DFT results

When BaCa3Mg4Sb4H4 in I4mm, No. 107 is calculated with PET-OMAD-S (machine-learned potential) (remark: without LO-TO splitting), the highest zone-center phonon is 936 cm-1.
When IrNi2Si6 in I4/mmm, No. 139 is calculated with MACE-MPA-0 (machine-learned potential) (remark: without LO-TO splitting), the highest zone-center phonon is 340 cm-1.